DFT results

crystal  system  method  remark  ΔE_ads for the molecularly adsorbed state (negative = stable) [eV]
amorphous Al2O3 with 7.2 OH per nm²  MoOCl4 adsorbed, 1.11 nm² cell  optB88-vdW//r2SCAN+rVV10  not checked against measurements; includes a surface proton's move; one patch of a glass that a learned potential made; the slab has a lower form  -1.55
SiOCH model surface of methylated a-SiO2 (2.8 Si-CH3/nm², 1.4 OH/nm²)  HfI4 adsorbed, surface cell area 1.45 nm²  optB88-vdW//r2SCAN+rVV10  not checked against measurements; one patch of a glass that a learned potential made; the slab may have a lower form  -1.01
a-MoO3 surface (4.1 OH nm⁻²) representing the native oxide of molybdenum  HfCl4 adsorbed on a full inhibitor layer of (dimethylamino)trimethylsilane (bound by SiMe3(NMe2) + H* → SiC3H9* + C2H7N; 2.7 per nm²), surface cell area 1.46 nm²  rev-vdW-DF2//r2SCAN+rVV10  not checked against measurements; one patch of a glass that a learned potential made  -0.76
bare Ru(0001) surface  tetrakis(ethylmethylamido)hafnium adsorbed on a full inhibitor layer of pyridine (bound by pyridine → pyridine*; 2.5 per nm²), less one molecule per cell,, surface cell area 1.57 nm²  optB88-vdW//r2SCAN+rVV10  not checked against measurements  -1.43
H/4H-SiC(0001) (one H on every first-layer Si)  butanethiol adsorbed, surface cell area 0.98 nm²  optB88-vdW//r2SCAN+rVV10  not checked against measurements; on the hexagonally stacked one of this polytype's two terraces  -0.51
bare W(110) surface  MoF6 adsorbed on a full inhibitor layer of bis(dimethylamino)dimethylsilane (bound by SiMe2(NMe2)2 → SiC4H12N* + C2H6N*; 1.3 per nm²), less one molecule per cell,, surface cell area 1.48 nm²  rev-vdW-DF2//r2SCAN+rVV10  not checked against measurements  -3.08
amorphous HfO2 with 6.7 OH per nm²  2,2,6,6-tetramethyl-3,5-heptanedione (enol) adsorbed, 2.39 nm² cell  HSE06-D3(BJ)//r2SCAN+rVV10  not checked against measurements; one patch of a glass that a learned potential made  -1.77
amorphous Si3N4 with 4.3 NH2 and 4.3 NH per 100 Å² of surface  tetrakis(dimethylamido)titanium adsorbed, surface cell area 1.16 nm²  rev-vdW-DF2//r2SCAN+rVV10  not checked against measurements; one patch of a glass that a learned potential made; the slab has a lower form  -0.82